Simulation summary

A two-dimensional (2D) nanosheet of ZrHfSe<sub>3</sub>Te was studied in DFT-PBEsol (remark: doubtful), where its near-Fermi-level density of states (DOS, window half-width ≈ 0.2 eV) equals 0.136 states/eV per atom.
tetragonal Ga<sub>2</sub>PC<sub>2</sub> (space group I4/mmm, no. 139) (on the lattice of Ga2BC2) was studied in DFT (LDA), where its near-Fermi-level density of states (DOS, window half-width ≈ 0.2 eV) equals 0.265 states/eV per atom.
Within DFT-PBE, NiSn4 (space group Ccce) is found to have a near-Fermi-level density of states (DOS, window half-width ≈ 0.2 eV) of 0.375 states/eV per atom.
LiPdCu (space group Imma) was studied in DFT-PBE, where its near-Fermi-level density of states (DOS, window half-width ≈ 0.2 eV) equals 0.343 states/eV per atom.
Within AM05+SOC, hexagonal tungsten mononitride (space group P-6m2, no. 187) is found to have a near-Fermi-level density of states (DOS, window half-width ≈ 0.2 eV) of 0.543 states/eV per atom and an average Fermi velocity of 6.486 10⁵ m/s.
Within DFT-PBEsol, tetragonal Co<sub>2</sub>PdFe (space group I4/mmm, no. 139) (+2.4% biaxial strain in the (001) plane) is found to have a near-Fermi-level density of states (DOS, window half-width ≈ 0.2 eV) of 1.015 states/eV per atom, an average Fermi velocity of 3.171 10⁵ m/s, a spin polarisation in the vicinity of the Fermi level of -71.23 %, a largest on-site spin moment of 2.779 μ_B, an E<sub>strained</sub> − E<sub>unstrained</sub> of 10.44 meV atom⁻¹ and an average of the two in-plane principal stresses (tension taken as positive) of 5.384 GPa.
Within DFT (LDA), monoclinic AlGeSiO<sub>6</sub> (space group P2, no. 3) (-1.6% biaxial strain in the (001) plane) is found to have a near-Fermi-level density of states (DOS, window half-width ≈ 0.2 eV) of 0.771 states/eV per atom, an E<sub>strained</sub> − E<sub>unstrained</sub> of 2.607 meV atom⁻¹ and an average of the two in-plane principal stresses (tension taken as positive) of -1.545 GPa.
AuSbO2 (space group R-3m) (at 5 GPa) was studied in DFT (LDA) (remark: doubtful), where its near-Fermi-level density of states (DOS, window half-width ≈ 0.2 eV) equals 0.086 states/eV per atom.
Within DFT-PBEsol, tetragonal ZrSi<sub>4</sub>Ge<sub>5</sub> (space group I-4m2, no. 119) is found to have a near-Fermi-level density of states (DOS, window half-width ≈ 0.2 eV) of 0.271 states/eV per atom.
FeNiB2 (space group Pmc21) (+1.6% uniaxial strain along [010]) was studied in LAK (remark: doubtful), where its near-Fermi-level density of states (DOS, window half-width ≈ 0.2 eV) equals 0.138 states/eV per atom.
trigonal AlGaNSb (space group P3m1, no. 156) was studied in rev-vdW-DF2, where its near-Fermi-level density of states (DOS, window half-width ≈ 0.2 eV) equals 0.271 states/eV per atom.
Within DFT-PBE, monoclinic PbIn<sub>3</sub>Ag<sub>3</sub>Sb (space group Pm, no. 6) is found to have a near-Fermi-level density of states (DOS, window half-width ≈ 0.2 eV) of 0.395 states/eV per atom.
Within DFT-PBEsol, tetragonal AlTa (space group P4/mmm, no. 123) is found to have a near-Fermi-level density of states (DOS, window half-width ≈ 0.2 eV) of 0.360 states/eV per atom and an energy per atom referenced to the CuPt-type structure of -161.2 meV atom⁻¹.
cubic NbSrO<sub>3</sub> (at 5 GPa) was studied in DFT-PBE, where its near-Fermi-level density of states (DOS, window half-width ≈ 0.2 eV) equals 0.239 states/eV per atom.
NaSr2CBr (space group P4mm) (+1.5% uniaxial strain along [100]) was studied in DFT (LDA), where its near-Fermi-level density of states (DOS, window half-width ≈ 0.2 eV) equals 0.339 states/eV per atom.
Within optB88-vdW, Sr2HfRuO6 (space group P4/mmm) (+3% biaxial strain in the (110) plane, other dimensions held) is found to have a near-Fermi-level density of states (DOS, window half-width ≈ 0.2 eV) of 0.259 states/eV per atom, a spin polarisation in the vicinity of the Fermi level of -70.92 % and a largest on-site spin moment of 1.342 μ_B.
Within PBEsol+D3(BJ), ordered InGa0.5Al0.5Se3 (space group R3) (remark: doubtful: the k-mesh, or the interpolation on it, may be too coarse) is found to have a near-Fermi-level density of states (DOS, window half-width ≈ 0.2 eV) of 0.019 states/eV per atom.
orthorhombic NiCoGe<sub>2</sub> (space group Pmn2<sub>1</sub>, no. 31) was studied in DFT-PBE, where its near-Fermi-level density of states (DOS, window half-width ≈ 0.2 eV) equals 0.402 states/eV per atom.
cubic BiCuLi<sub>2</sub> (space group Fm-3m, no. 225) was studied in WC, where its near-Fermi-level density of states (DOS, window half-width ≈ 0.2 eV) equals 0.342 states/eV per atom and its average Fermi velocity equals 7.291 10⁵ m/s.
Within DFT-PBEsol, trigonal CrRe<sub>2</sub> (space group P-3m1, no. 164) is found to have a near-Fermi-level density of states (DOS, window half-width ≈ 0.2 eV) of 1.066 states/eV per atom.
trigonal TiCuPSb (space group P3m1, no. 156) (at 2 GPa) was studied in DFT-PBEsol, where its near-Fermi-level density of states (DOS, window half-width ≈ 0.2 eV) equals 0.398 states/eV per atom and its average Fermi velocity equals 5.560 10⁵ m/s.
Within DFT (LDA), rhombohedral Ti<sub>2</sub>CN (space group R-3m, no. 166) (+6.75% shear strain between [0001] and [11-20]) is found to have a near-Fermi-level density of states (DOS, window half-width ≈ 0.2 eV) of 0.333 states/eV per atom and an average Fermi velocity of 5.788 10⁵ m/s.
Within rSCAN, hexagonal NbHfN<sub>2</sub> (space group P-6m2, no. 187) (on the lattice of HfMoN2) is found to have a near-Fermi-level density of states (DOS, window half-width ≈ 0.2 eV) of 0.303 states/eV per atom and an average Fermi velocity of 4.826 10⁵ m/s.
trigonal Pb<sub>2</sub>CGe (space group P3m1, no. 156) was studied in DFT-PBE, where its near-Fermi-level density of states (DOS, window half-width ≈ 0.2 eV) equals 0.439 states/eV per atom.